{"compound": "AgBHg2S4", "space_group": "No. 31", "method": "hybrid DFT (HSE06)", "E_f [eV/atom]": -0.3}
{"compound": "ilmenite zinc metastannate", "method": "optB86b-vdW", "magnetization M [μB per atom]": 0.0}
{"compound": "Cd4SSeTe2", "space_group": "No. 82", "method": "DD-RSH-CAM with spin-orbit coupling", "theoretical lowest direct band-to-band transition energy minus band gap in DD-RSH-CAM [eV]": 0.00}
{"compound": "HfO4W", "space_group": "No. 13", "method": "r²SCAN+rVV10", "remark": "the magnetic order is undecided", "max. atomic moment [μ_B]": 0.44, "saturation magnetic polarisation Js [T]": 0.00, "spin polarization ratio at the Fermi energy (absolute value) [%]": 0.00, "FM stabilisation energy against the most favourable competing order [meV per magnetic atom]": -4}
{"compound": "In2SSe", "space_group": "No. 156", "system": "(0001) facet", "method": "band alignment in G0W0 (on r²SCAN's bands)", "remark": "from the mean of two unlike faces", "IP (G0W0) [eV]": 5.84, "G0W0 electron affinity of the most stable surface [eV]": 4.44}
{"compound": "CSi3Tm5", "space_group": "No. 193", "method": "DFT (r2SCAN)", "D_calc [g cm⁻³]": 8.33, "decomposition energy (negative if stable) [meV per atom]": 33, "density of states at the Fermi level [per eV per atom]": 0.66}
{"compound": "AgNd5Te4", "space_group": "No. 71", "system": "neutral V_Te", "method": "r²SCAN+rVV10", "remark": "4f moments left out", "vacancy-induced change in total magnetic moment [μ_B]": 0.00}
{"compound": "Ta2Nb3Mo2", "space_group": "R-3m", "method": "DFT (r2SCAN)", "elastic shear modulus [GPa]": 49, "Young's modulus E [GPa]": 135}
{"compound": "zinc silicate", "space_group": "No. 122", "system": "Cu_i", "method": "the study of a defect (r²SCAN, against HSE06's band edges)", "defect formation energy at mid-gap under the most favorable growth conditions [eV]": 1.92, "ΔEf of the interstitial (EF at mid-gap, μ of the pure element) [eV]": 1.92}
{"compound": "Fe3Hf2Ir", "space_group": "No. 194", "system": "(10-10) facet", "method": "RPBE", "remark": "on (10−10), O next to Hf, H to Fe and Hf", "RPBE energy barrier for H2O dissociation from the molecularly adsorbed state [eV]": 0.17, "ETS for H2O dissociation in RPBE [eV]": -0.523, "dissociative chemisorption energy of H2O with fragments on neighbouring sites at the RPBE level [eV]": -2.17}
{"compound": "MoRh6Sn", "space_group": "P4/mmm", "method": "DFT (r2SCAN)", "D_calc [g cm⁻³]": 11.87, "decomposition energy (negative if stable) [meV per atom]": -28, "cohesion energy [eV/atom]": 5.50, "density of states at the Fermi level [per eV per atom]": 0.54}
{"compound": "MgSb2O6", "space_group": "P42/mnm", "system": "(101) surface", "method": "r²SCAN+rVV10", "surface energy σ [J/m²]": 1.8}
{"compound": "PbSb31Si16Zn16", "space_group": "No. 5", "system": "(31-1) facet", "method": "DFT (r2SCAN)", "surface energy σ [J/m²]": 0.7}
{"compound": "AuCu18P18Sr17", "space_group": "No. 5", "method": "DFT (r2SCAN)", "elastic shear modulus [GPa]": 48, "Young's modulus E [GPa]": 118}
{"compound": "NbO4Ru", "space_group": "No. 12", "method": "DFT (r2SCAN)", "remark": "the magnetic order is undecided", "max. atomic moment [μ_B]": 0.64, "saturation magnetic polarisation Js [T]": 0.17, "spin polarization ratio at the Fermi energy (absolute value) [%]": 96, "FM stabilisation energy against the most favourable competing order [meV per magnetic atom]": -1}
{"compound": "sulvanite copper niobium selenide", "method": "HSE06 with spin-orbit coupling where it matters, at 300 K", "m*_DOS,h (HSE06) [m_0]": 1.17}
{"compound": "ScMo2O6", "space_group": "P21/c", "method": "DFT (r2SCAN)", "E_f [eV/atom]": -2.6}
{"compound": "barium zinc niobate", "space_group": "No. 65", "method": "DFT (r2SCAN)", "D_calc [g cm⁻³]": 6.41, "decomposition energy (negative if stable) [meV per atom]": 32, "cohesion energy [eV/atom]": 6.03, "observed": "Ba3ZnNb2O9 (perovskite): density 6.515 g/cm³ (theoretical density from lattice constants)"}
{"compound": "CaMg15Ta8N24", "space_group": "P1", "method": "r²SCANh", "theoretical electronic band gap [eV]": 4.1}
{"compound": "BiTe2", "space_group": "No. 12", "method": "rev-vdW-DF2", "magnetization M [μB per atom]": 0.0}
{"compound": "BaO4Sr3", "space_group": "No. 221", "method": "DFT (r2SCAN)", "Eb (hydrogenic donor) [meV]": 14.8, "aB* of a hydrogen-like donor [angstrom]": 15.2, "ε_static (point-charge screening)": 30.6}
{"compound": "Sb2Sn2Te5", "space_group": "No. 164", "method": "DFT (r2SCAN)", "E_f [eV/atom]": -0.2}
{"compound": "rock salt strontium oxide", "method": "hybrid DFT (HSE06)", "theoretical Eg^dir [eV]": 4.88, "theoretical Eg^SOC [eV]": 4.77, "D_calc [g cm⁻³]": 5.03, "decomposition energy (negative if stable) [meV per atom]": -777, "observed": "smallest direct gap 5.79 eV (NaCl structure, 2 K, at X), band gap 5.8 eV, density 5.05 g/cm³ (cubic)"}
{"compound": "PdTiZr", "space_group": "No. 38", "method": "r²SCAN+rVV10", "D_calc [g cm⁻³]": 7.60, "decomposition energy (negative if stable) [meV per atom]": 49, "cohesion energy [eV/atom]": 5.54, "density of states at the Fermi level [per eV per atom]": 1.11}
{"compound": "Br5CsHg2", "space_group": "No. 11", "method": "DD-RSH-CAM", "bandgap calculated with the DD-RSH-CAM functional [eV]": 4.19}
{"compound": "IrNi2V", "space_group": "No. 119", "method": "DFT (r2SCAN)", "B0 [GPa]": 272}
{"compound": "Ag2GeMgO4", "space_group": "No. 7", "method": "hybrid DFT (HSE06)", "theoretical electronic band gap [eV]": 2.1}
{"compound": "Mg3MoN4", "space_group": "No. 31", "method": "hybrid DFT (HSE06)", "theoretical electronic band gap [eV]": 4.3}
{"compound": "MgTe4Zn3", "space_group": "No. 121", "method": "DFT (r2SCAN)", "D_calc [g cm⁻³]": 5.08, "decomposition energy (negative if stable) [meV per atom]": 12, "cohesion energy [eV/atom]": 2.57}
{"compound": "Ca3Mg7Pt4", "space_group": "No. 12", "system": "neutral V_Mg", "method": "DFT (r2SCAN)", "vacancy-induced change in total magnetic moment [μ_B]": 0.00}
{"compound": "Co3Ge5Sc2", "space_group": "No. 36", "method": "DFT (r2SCAN)", "B0 [GPa]": 134}
{"compound": "Cu2S2SiTe2Zn", "space_group": "No. 5", "method": "hybrid DFT (HSE06)", "Nv*K* for holes (HSE06)": 0.9, "smallest eigenvalue of the HSE06 hole effective mass tensor [m_0]": 0.53, "maximum effective mass of holes over all directions with the HSE06 hybrid functional [m_0]": 1.16, "minimum vertical separation between the two highest valence bands near the VBM (HSE06) [eV]": 0.11, "assured Nv*K* for holes (HSE06)": 0.9, "assured valence-band density of states effective mass at the HSE06 level [m_0]": 0.65}